Q: What does HSE06 with spin-orbit coupling where it matters, over all directions give for tellurium trioxide (P4$_2$/mnm)?
A: The average electron effective mass is 0.37 m0.